[Meep, on r2SCAN] Fe₆Ni₅Rh in Cmmm, orthorhombic: image contrast of the mask's dense lines = 94.2 %, mask-induced best-focus difference between two pitches = 12.5 nm
[Meep, on r2SCAN+rVV10] Zr₃AsTe₃ in R3m, rhombohedral: image contrast of the mask's dense lines = 96.3 %, mask-induced best-focus difference between two pitches = 6.5 nm
[Meep, on r2SCAN] MnCoSn₄ in I4/m, tetragonal: image contrast of the mask's dense lines = 91.6 %, mask-induced best-focus difference between two pitches = 15.5 nm
[Meep, on r2SCAN] Y₂Zr₂N₃ in C2/m, monoclinic: image contrast of the mask's dense lines = 99.5 %, mask-induced best-focus difference between two pitches = 7.0 nm
[Meep, on r2SCAN] Ca12MgAg5 in Immm: image contrast of the mask's dense lines = 95.3 %, mask-induced best-focus difference between two pitches = 16.3 nm
[Meep, on r2SCAN] Sr₄Te₃ in R3̄m, rhombohedral: image contrast of the mask's dense lines = 97.0 %, mask-induced best-focus difference between two pitches = 6.3 nm
[Meep, on r2SCAN] MnFe₂Co in I4/mmm, tetragonal: image contrast of the mask's dense lines = 93.3 %, mask-induced best-focus difference between two pitches = 13.2 nm
[Meep, on r2SCAN] UIr₂Si₂ in I4/mmm, tetragonal: image contrast of the mask's dense lines = 97.8 %, mask-induced best-focus difference between two pitches = 5.5 nm
[Meep, on r2SCAN] Fe₂Pd₅ in I4/mmm, tetragonal: image contrast of the mask's dense lines = 93.9 %, mask-induced best-focus difference between two pitches = 13.4 nm
[Meep, on r2SCAN] BiPd₂O₄ in P1̄, triclinic: image contrast of the mask's dense lines = 95.9 %, mask-induced best-focus difference between two pitches = 6.9 nm
[Meep, on r2SCAN] NaIr₂GaAs in P4/nmm, tetragonal: image contrast of the mask's dense lines = 97.7 %, mask-induced best-focus difference between two pitches = 6.7 nm
[Meep, on r2SCAN] CoPtSn₄ in P4/mmm, tetragonal: image contrast of the mask's dense lines = 92.1 %, mask-induced best-focus difference between two pitches = 12.2 nm